Computed values

When Ca4Hf3O10 in the Ruddlesden-Popper structure (fully relaxed, space group P21/c, axes of the ideal Ruddlesden-Popper cell with a ≤ b) is calculated with DFT (LDA) (remark: the same calculation in r2SCAN+rVV10 missed its lab check; the Ruddlesden-Popper cell can't hold tilts that may lower it), the soft-mode frequency along a is 178 cm-1, the soft-mode frequency along b is 178 cm-1, the soft-mode frequency along c is 173 cm-1, the soft-mode share of the ionic permittivity along a is 0.15, the soft-mode share of the ionic permittivity along b is 0.15 and the soft-mode share of the ionic permittivity along c is 0.26. When gaseous HfF(OH)3 (name: fluorotrihydroxohafnium) is calculated with binary-encounter-Bethe (BEB) theory on Hartree-Fock orbitals with an ωB97M-V threshold (remark: not checked against measurements; Hartree-Fock's electronic state may differ from DFT's), the total electron-impact ionization cross section at 12 eV is 0.0284 Å², the total electron-impact ionization cross section at 15 eV is 0.455 Å², the total electron-impact ionization cross section at 20 eV is 2.10 Å², the total electron-impact ionization cross section at 30 eV is 5.12 Å², the total electron-impact ionization cross section at 50 eV is 8.08 Å² and the total electron-impact ionization cross section at 70 eV is 9.28 Å². We ran optB88-vdW//rev-vdW-DF2 on HI(a) + O(a) → OH(a) + I(a) on Cu(111) (remark: the same calculation in rev-vdW-DF2 missed its lab check; probably too high; no saddle, as the path falls straight to the products; the top lies below the separated reactants or products) and found that its energy of the proposed path's top above the separately adsorbed reactants is -0.16 eV. We ran optB88-vdW//rev-vdW-DF2 on NH2NH on the (110) surface of molybdenum precovered with 2.9 (CH3)3CN species per nm² (simulation cell of 1.75 nm² in the surface plane) (remark: the same calculation in rev-vdW-DF2 missed its lab check on clean surfaces; the clean surface's cell may differ in width) and found that its change in adsorption energy from the clean surface (positive if weaker) is 0.36 eV. When the gas-phase dissociative ionization e⁻ + AsCl2(NEtMe) → AsCl(NEtMe)⁺ + Cl + 2 e⁻ is calculated with CCSD(T)//ωB97X-D3(BJ) (remark: not checked against measurements), the thermochemical threshold energy at 0 K is 9.96 eV. When the reaction O-H* + O-TiCl3* → (O)2TiCl2* + HCl (later ligand exchange; following O-H* + TiCl4 → O-TiCl3* + HCl; the grafted Ti is bonded to one O and two OH of the surface) on hydroxylated α-Al2O3(0001) with 15.3 bridging OH/nm² (1.37 nm² slab cell) is calculated with ωB97M-V//r²SCAN+rVV10 (remark: r2SCAN+rVV10 missed its lab check on barriers), the activation barrier is 1.17 eV, the reverse barrier (from the adsorbed products) is 0.34 eV and the overall barrier (largest rise from any state to a later one, desorption included) is 1.29 eV. We ran HSE06 on r²SCAN geometries on an O atom (bonded to 1 In and 2 Ga; 2.78 Å from the defect) at an O vacancy holding two H (charge +2; as one H on metal and a hydroxyl; the missing O was bonded to 2 Ga and 1 Zn; nearest metals Ga at 1.8 Å, Zn at 2.0 Å, Ga at 2.7 Å, Zn at 3.1 Å and Zn at 3.6 Å) in amorphous InGaZnO4 of low density (5.24 g/cm³) (remark: such values missed their lab check; a learned potential made the glass) and found that its quadrupole coupling C_Q of ¹⁷O is 5.25 MHz. When an In atom (bonded to 5 O; 3.90 Å from the defect) at interstitial H (charge -1; as H on metal; nearest metals In at 1.7 Å, In at 2.4 Å, In at 3.1 Å, Zn at 3.3 Å and Zn at 3.6 Å) in In-Ga-Zn oxide (amorphous, 4:2:3 metal atomic ratio) is calculated with DFT (r2SCAN) (remark: such values missed their lab check, which had only other elements; a learned potential made the glass; usually not the lowest form at this charge), the quadrupole coupling C_Q of ¹¹⁵In is -215 MHz and the field-gradient asymmetry η is 0.77.